First-principles data

[HSE06] N vacancy close to the Si3N4/Al0.25Ga0.75N interface for the two polar orientations of Al0.25Ga0.75N, 1.4 Å into the Al0.25Ga0.75N from interface 1, the metal face, (0001), of Al0.25Ga0.75N against Si3N4, at a site bonded to 4 Ga (remark: one site in one model; a metastable level; this method missed its lab check): vertical CTL from q = +3 to q = +2 with respect to the Al0.25Ga0.75N VBM = 1.84 eV, E(q = +2, geometry of q = +3) − E(q = +2, relaxed geometry) = 1.10 eV, mass-weighted structural difference between the equilibrium geometries in charge states +3 and +2 = 4.4 amu^½ Å
[HSE06] aluminum vacancy near the Al2O3/Al0.25Ga0.75N(0001) interface, 6.0 Å into the Al0.25Ga0.75N from interface 1, the Ga face, (0001), of Al0.25Ga0.75N against Al2O3, at a site bonded to 4 N (remark: one site in one model; the defect moves or rebonds away from this site; this method missed its lab check): vertical CTL from q = +4 to q = +3 with respect to the Al0.25Ga0.75N VBM = 0.89 eV, E(q = +3, geometry of q = +4) − E(q = +3, relaxed geometry) = 0.72 eV, vertical CTL from q = +3 to q = +4 with respect to the Al0.25Ga0.75N VBM = -0.56 eV, E(q = +4, geometry of q = +3) − E(q = +4, relaxed geometry) = 0.72 eV, mass-weighted structural difference between the equilibrium geometries in charge states +4 and +3 = 1.8 amu^½ Å